| crystal | space group | functional | K_0 [GPa] |
|---|---|---|---|
| Mg5Rh6In | Immm | r2SCAN meta-GGA | 136 |
| FeC6O4Cl2·3H2O | C2/c | r2SCAN+U+rVV10 | 26 |
| Mg2NiCu | Fm-3m | r2SCAN meta-GGA | 87 |
| C8H12N2S2Zn2 | Cmc21 | r2SCAN+rVV10 | 30 |